Calculations on an interstitial Rh atom (Rhᵢ) in hexagonal gallium(III) nitride (charge +1, spin 1, about C3v symmetry, nucleus: Ga with 4 N at 1.92 to 1.94 Å, 4.12 Å from the atom with the most spin, mean of 3 alike) with HSE06 (remark: the isotropic part lacks core polarization) yield a gallium-69 hyperfine parameter along the principal axis of weakest coupling of 74.9 MHz, an intermediate-magnitude principal value of the ⁶⁹Ga hyperfine tensor of 75.0 MHz and a ⁶⁹Ga principal hyperfine coupling constant (largest in magnitude) of 90.3 MHz.
Calculations on the band of the bend of OH bonded to Hf (one mode per cell) at the reacting site before the step O-H* + Si(nPr)Cl3 → O-Si(nPr)Cl2* + HCl on hydroxylated m-HfO₂(1̄11) with 2.3 terminal and 2.3 bridging OH groups per nm² (1.3 nm² cell) with r²SCAN+rVV10 (remark: not checked against measurements) yield an out-of-plane IR intensity per cell of 23 km/mol.
With harmonic transition-state theory on optB88-vdW//rev-vdW-DF2, we obtain for the reaction IrCp(CO)2* → Ir(cyclo[CCHCHCHCH])(CO)2* + H* on Ir(111) precovered with 1.2 (Cp) per nm² (1.61 nm² cell) (remark: the same calculation in rev-vdW-DF2 missed its lab check on clean surfaces' barriers; an adsorbate's ring lies on the surface, and has nearly left its metal; may be too fast, as any rise to the separated fragments isn't counted) a decadic logarithm of the forward rate coefficient in s⁻¹ at 200 °C of 5.3, a decadic logarithm of the forward rate coefficient in s⁻¹ at 300 °C of 6.7 and a decadic logarithm of the forward rate coefficient in s⁻¹ at 400 °C of 7.8.
With ωB97X-D3(BJ), we obtain for the SiH(CH₃)₂(OCH₃) + CH₃OH → SiH(CH₃)(OCH₃)₂ + CH₄ protolysis transition state in the gas phase (singlet path) an imaginary frequency magnitude of 1023 1/cm and a net charge of the first reactant fragment from Hirshfeld population analysis of -0.15 e.
With optB88-vdW//rev-vdW-DF2, we obtain for dissociation of adsorbed cyclo[CH₂CHCHCH₂CHCHCHCH] into cyclo[CH₂CHCHCHCHCHCHCH]* and H* on Rh(100) (remark: not checked against measurements) a ΔEr (each adsorbed species calculated separately) of -0.46 eV.
With r²SCAN, we obtain for In on Zn's site next to N on O's site in wurtzite ZnO in P63mc (charge 0, C3v symmetry, local vibrational mode: the highest of 2, mainly a stretch of In-N) a KE(defect N)/KE(mode) of 0.87, a squared amplitude of the normalised mass-weighted eigenvector on one In atom at a distance of 2.05 Å from the defect N of 0.05 and an angle between the c axis and the displacement of the defect N atom of 2 deg.
With ωB97M-V/C-PCM//B3LYP-D4, we obtain for aqueous-phase scission of the silicon–nitrogen bond in SiF₃-N(CH₃)SiH₃ (a molecular model for SiCN) by the HF₂⁻ ion (3 further explicit waters, etchant at 1 mol/L, an alternative to the lowest path found, associative path) (remark: this method missed its lab check; ωB97M-V's Si-N barriers are far below those from measured etch rates) a ΔG‡(25 °C, largest rise from reactants or any earlier minimum) of 39.9 kJ/mol.
With harmonic transition-state theory on r²SCAN+rVV10//rev-vdW-DF2, we obtain for the splitting of surface-bound SiH₃N(CH₃)₂ into surface-bound SiH₂N(CH₃)₂ and one hydrogen adatom on the Si termination of C54-TiSi₂(111) precovered with N(CH₃)₂ at an areal density of 3.7 nm⁻² (1.36 nm² cell) (remark: the same calculation in rev-vdW-DF2 missed its lab check on clean surfaces' barriers; the layer rearranges into a higher form than its reference, and a lower one may exist; any barrier to entering the layer is left out; may be too fast, as any rise to the separated fragments isn't counted) a common logarithm of the reaction probability per surface collision from the gas phase at 300 °C, layer blocking not included of -7.4.
Calculations on an O atom (in C9H21O3Ti; bonded to C and Ti) of reacted Ti(OiPr)4 (split into C9H21O3Ti (on O and Zr) and C3H7O (on Zr)) on clean m-ZrO₂(1̄11) (coverage 0.56 per nm²) with r²SCAN on r²SCAN+rVV10 geometries (remark: other products may be lower) yield a ground-state QTAIM charge of O of -1.13 e, a Bader charge on O in the core-hole state, including the charge of the hole of -0.70 e and an adsorbate Bader electron gain in the core-hole state (overstates charge transfer) of 0.27.
With r²SCAN with HSE06 band edges, we obtain for Ta on Al's site in InAl3P4 in P-43m (an ordered alloy, with the pure elements as reservoirs) (remark: not checked against measurements) a formation energy ΔEf with the Fermi level at the center of the bandgap of 2.29 eV and a most stable charge state with the Fermi level at midgap of 1 e.
With PBE0-D3(BJ)/SMD//B3LYP-D4, we obtain for the breaking by HF in the presence of H₃O⁺, in water, of the Si-Si bond of an edge SiH₂-Si on a ten-atom silicon cage capped with H (a (100)-face cluster model of silicon) (3 further explicit waters, etchant at 1 mol/L, its parts already together, direct path with no adduct) (remark: this method missed its lab check; the change with temperature is unreliable) a log10 of the pseudo-first-order Eyring rate constant per bond in s⁻¹ at 80 °C and 1 mol/L preassociated etchant of -8.7.
Calculations on the reaction In(CH3)3(g) → In(CH3)2* + CH3* (dissociative adsorption) at two neighbouring rebonded atoms at a step's foot (bare Si and bare Si) on otherwise H-covered Si(001)-2×1 with rebonded SB steps (4.73 nm² cell) with r²SCAN+rVV10 yield a ΔZPE‡ (transition state minus adsorbed state) of -0.01 eV, a ΔZPE of the transition state relative to the separated reactants of -0.01 eV, a change in the pre-reaction adsorption energy on including ZPE of 0.00 eV and a change in zero-point energy from the separated reactants to the product of 0.08 eV.
With HSE06 ΔSCF on r²SCAN+rVV10 geometries, we obtain for a C atom (in C2F3O2; bonded to 3 F and C) of the adsorbed product of the step OH* + CF3COOH → O2CCF3* + H2O on hydroxylated (111) surface of bixbyite-type Y₂O₃ with a bridging OH coverage of 3.1 nm⁻² (coverage 0.52 per nm²) (remark: not checked against measurements; the product may have lower forms; less sure, as electrons probably drifted into a level that the hole pulls down) a C 1s core-level shift with respect to C bound to 3 F and another C in gaseous CF₃COOH of -1.92 eV.
With r²SCAN+rVV10//rev-vdW-DF2, we obtain for MoH2Cp2 adsorbed on Si-terminated tetragonal MoSi2(112) precovered with 3.0 (Cp) per nm² (1.65 nm² cell) (remark: the same calculation in rev-vdW-DF2 missed its lab check on clean surfaces; an adsorbed state may be short-lived; the search may have missed a lower arrangement of the layer; it binds differently on the clean surface) a coverage-induced change in adsorption energy from the clean surface (positive if weaker) of 0.37 eV.
Calculations on a recoiling B atom in BN (hexagonal BN structure, bonded to 3 N, 192-atom cell at 0 K, at r2SCAN+rVV10's lattice, kicked about 3° off [-1010], 3° from pointing at a bonded neighbour, on a line that passes 0.1 Å from the N atom 1.4 Å ahead, one trajectory after a recoil of 39.1 eV) with r²SCAN molecular dynamics yield a ΔE_pot at 23.23 fs (relative to the pristine crystal) of 24.89 eV, a ΔE_pot at 35.59 fs (relative to the pristine crystal) of 28.62 eV, a ΔE_pot at 52.07 fs (relative to the pristine crystal) of 23.71 eV, a ΔE_pot at 76.81 fs (relative to the pristine crystal) of 22.17 eV, a ΔE_pot at 116.11 fs (relative to the pristine crystal) of 18.72 eV and a ΔE_pot at 171.15 fs (relative to the pristine crystal) of 17.06 eV.
Calculations on an unsupported nanowire of diameter 1.02 nm with its axis along [100], made of titanium trialuminide in I4/mmm (D022 structure, 20 atoms per repeat, as Al15Ti5) with RPBE on rescaled r²SCAN geometries (remark: functionals differ widely on its moments) yield a largest atomic moment, m_max of 0.60 μB, a lowest signed atom-resolved magnetic moment (positive along the largest moment) of -0.01 μB and a net magnetic moment per 20-atom cell (sum of atomic moments) of 1.77 μB.